Computed values

crystal, symmetry, case, theory, remark, result
Zr6FeCd5, Immm, -, r2SCAN, -, DOS near E_F (about ±0.4 eV) 0.673 states/eV per atom
AgInOS, P21/c, -, MACE-MPA-0 (machine-learned potential), doubtful, min. optical phonon freq. at Γ (imag. as negative) 23.67 cm^-1
Pb2RuTaO6, P4/mmm, at 10 GPa, r2SCAN, -, calculated VBM–CBM gap 0.00 eV
La2IrIn8, P4/mmm, -, r2SCAN+rVV10, doubtful: it includes the strain energy of another functional's geometry, formation energy from the elements -0.56 eV per atom
ScFe6Ge4, R-3m, spins parallel, LDA, -, atomic volume 12.3 Å³/atom
LaRhH6, R-3m, -, MACE-MPA-0 (machine-learned potential), -, formation energy from the elements -0.51 eV per atom
FeCuC5N6O, I4mm, -, PBEsol+U, -, calculated VBM–CBM gap 2.11 eV
Ag8Co, I4/mmm, -, PBEsol, not the ground state, bulk modulus B 122 GPa